Calculated properties

BiLaO2S [P3m1] by DFT-r2SCAN -> frequency of the most intense Raman mode 71 cm⁻¹, area fraction of the most intense Raman line in per cent 47, Raman scattering efficiency S of the strongest mode 1200 ×10⁻⁹ per cm per sr, Raman efficiency summed over all modes 2500 ×10⁻⁹ per cm per sr, mean ε_∞ 6.59
Cr2CaSe4 [P2/m] by DFT-r2SCAN -> per-axis rms displacement of Ca atoms from equilibrium at 298 K 0.102 Å, per-axis rms displacement of Cr atoms from equilibrium at 298 K 0.081 Å, per-axis rms displacement of Se atoms from equilibrium at 298 K 0.087 Å
LaCa3P2N [Immm], n-type conduction by r2SCAN + SOC (remark: The undoped crystal's own electrons and holes change the coefficient by 10 μV/K or more up to 10¹⁸ per cm³ at 900 K, and the second set's often at heavier doping and lower temperature too. Those values hang on the gap, and on giving electrons and holes the same relaxation time. r2SCAN usually makes a gap too narrow. HSE06 gives these bands a gap of 1.41 eV) -> thermoelectric power (TEP) at room temperature with doping of 1e+18 per cubic centimetre -392 uV/K, thermoelectric power (TEP) at room temperature with doping of 1e+19 per cubic centimetre -204 uV/K, thermoelectric power (TEP) at room temperature with doping of 1e+20 per cubic centimetre -67 uV/K, thermoelectric power (TEP) at room temperature with doping of 1e+21 per cubic centimetre -28 uV/K
MnSrLi3N3 [R-3], calculated at 600 K by DFT-r2SCAN -> frequency at 50% cumulative lattice thermal conductivity for 100 nm grains 74 cm⁻¹, frequency at 90% cumulative lattice thermal conductivity for 100 nm grains 223 cm⁻¹